AlIn₂N₂P in P3m1, sheared by +1.12% between the [112̄0] and [11̄00] axes | r²SCAN | mean nearest-neighbour (NN) spacing 2.100 angstrom | distance from aluminum to the closest atom in its first coordination shell 1.860 angstrom | first-shell Al bond distance (max.) 2.131 angstrom
CdBe₄S₃Te₂ in Imm2, sheared by +1.12% between the [001] and [100] axes | HSE | mean nearest-neighbour (NN) spacing 2.248 angstrom | distance from cadmium to the closest atom in its first coordination shell 2.525 angstrom | first-shell Cd bond distance (max.) 2.765 angstrom
RbMgInTe2 in Cmme, on the lattice of RbMgAuTe2 | r²SCAN | mean nearest-neighbour (NN) spacing 3.008 angstrom | average In-site bond length (2 nearest neighbors) 2.990 angstrom
YAu₂Ga₂ in P4/nmm, same cell size and shape as YCu₂Ga₂ | GGA-PBEsol | mean nearest-neighbour (NN) spacing 2.513 angstrom | average distance from the Au site to its first coordination shell 2.421 angstrom
Cu2HgPbS2Te2 in Fmm2, on the lattice of Cu2HgGeS2Te2 | r²SCAN | mean nearest-neighbour (NN) spacing 2.397 angstrom | average Pb-site bond length (4 nearest neighbors) 2.684 angstrom
PtCo2PdNi4 in Pmmm, +1% uniaxial strain along [100], other dimensions held | GGA-PBEsol | mean nearest-neighbour (NN) spacing 2.544 angstrom | distance from nickel to the closest atom in its first coordination shell 2.542 angstrom | first-shell Ni bond distance (max.) 2.556 angstrom
beta-tridymite silicon(IV) oxide, sheared by +1.5% between the [112̄0] and [0001] axes | HSE | mean nearest-neighbour (NN) spacing 1.601 angstrom | distance from oxygen to the closest atom in its first coordination shell 1.599 angstrom | first-shell O bond distance (max.) 1.604 angstrom
B6As5Sb in Cm, +2% biaxial strain in the (001) plane, other dimensions held | HSE | mean nearest-neighbour (NN) spacing 2.099 angstrom | distance from arsenic to the closest atom in its first coordination shell 2.048 angstrom | first-shell As bond distance (max.) 2.158 angstrom
chalcopyrite copper indium selenide, sheared by +5.4% between the [001] and [100] axes | r²SCAN | mean nearest-neighbour (NN) spacing 2.467 angstrom | distance from copper to the closest atom in its first coordination shell 2.418 angstrom | first-shell Cu bond distance (max.) 2.433 angstrom
SbP₅ in Cm, ε_biax = -4.5% in the (001) plane, all other strains zero | r²SCAN+D3(BJ) | mean nearest-neighbour (NN) spacing 2.272 angstrom | distance from antimony to the closest atom in its first coordination shell 2.500 angstrom | first-shell Sb bond distance (max.) 2.876 angstrom
CsRbH2 in P4/mmm, +2.4% biaxial strain in the (110) plane, other dimensions held | GGA-PBEsol | mean nearest-neighbour (NN) spacing 3.154 angstrom | distance from cesium to the closest atom in its first coordination shell 3.209 angstrom | first-shell Cs bond distance (max.) 3.259 angstrom
Zr₃SSe₃Te₂ in P3m1, ε_biax = +2.4% in the (0001) plane, all other strains zero | r²SCAN+D3(BJ) | mean nearest-neighbour (NN) spacing 2.726 angstrom | distance from sulfur to the closest atom in its first coordination shell 2.604 angstrom | first-shell S bond distance (max.) 2.604 angstrom
Nb₃Ni₂ in P6₃/mmc, sheared by +1.12% between the [112̄0] and [0001] axes | r²SCAN | mean nearest-neighbour (NN) spacing 2.480 angstrom | distance from nickel to the closest atom in its first coordination shell 2.456 angstrom | first-shell Ni bond distance (max.) 2.528 angstrom
Bi₅CN₄ in I4/m | GGA-PBEsol (remark: doubtful) | mean nearest-neighbour (NN) spacing 2.289 angstrom | lattice parameter along the a axis 8.266 angstrom | c-axis length 4.927 angstrom | average Bi-site bond length (6 nearest neighbors) 2.578 angstrom
C2H6Zn in P21/c, on the lattice of C2H6Hg | rVV10 | mean nearest-neighbour (NN) spacing 1.194 angstrom | average Zn-site bond length (2 nearest neighbors) 1.954 angstrom
Ge₃Si₃C₄ in Imm2, sheared by +2.25% between the [010] and [100] axes | r²SCAN | mean nearest-neighbour (NN) spacing 1.958 angstrom | distance from carbon to the closest atom in its first coordination shell 1.924 angstrom | first-shell C bond distance (max.) 2.010 angstrom
SnGePb₄ in Cm, -3% strain along [010], no Poisson relaxation | r²SCAN | mean nearest-neighbour (NN) spacing 2.760 angstrom | distance from tin to the closest atom in its first coordination shell 2.638 angstrom | first-shell Sn bond distance (max.) 2.905 angstrom
AgCu₂BiF₈ in I4̄, -3.6% strain along [110], no Poisson relaxation | r²SCAN | mean nearest-neighbour (NN) spacing 1.959 angstrom | distance from copper to the closest atom in its first coordination shell 1.889 angstrom | first-shell Cu bond distance (max.) 1.902 angstrom
Mg2ZrTiO6 in R3, +3% biaxial strain in the (11-20) plane, other dimensions held | r²SCAN | mean nearest-neighbour (NN) spacing 1.984 angstrom | distance from titanium to the closest atom in its first coordination shell 1.893 angstrom | first-shell Ti bond distance (max.) 2.184 angstrom
FeCo2Ni in I-4m2, +1.6% biaxial strain in the (001) plane, other dimensions held | GGA-PBEsol | mean nearest-neighbour (NN) spacing 2.479 angstrom | distance from nickel to the closest atom in its first coordination shell 2.479 angstrom | first-shell Ni bond distance (max.) 2.509 angstrom
BaIrRh₂In₄ in R3̄m, ε_biax = +4.5% in the (112̄0) plane, all other strains zero | r²SCAN | mean nearest-neighbour (NN) spacing 2.881 angstrom | distance from iridium to the closest atom in its first coordination shell 2.786 angstrom | first-shell Ir bond distance (max.) 2.892 angstrom
La₂Pt₈P in Amm2, +2.4% strain along [100], no Poisson relaxation | r²SCAN | mean nearest-neighbour (NN) spacing 2.583 angstrom | distance from phosphorus to the closest atom in its first coordination shell 2.235 angstrom | first-shell P bond distance (max.) 2.474 angstrom
C14H12Cl6Si2 in P-1, +1.5% biaxial strain in the (001) plane, other dimensions held | HSE06+D3 | mean nearest-neighbour (NN) spacing 1.319 angstrom | distance from carbon to the closest atom in its first coordination shell 1.082 angstrom | first-shell C bond distance (max.) 1.512 angstrom
SrCoSb in P63/mmc, on the lattice of SrPdSb | GGA-PBEsol | mean nearest-neighbour (NN) spacing 2.882 angstrom | average Co-site bond length (3 nearest neighbors) 2.603 angstrom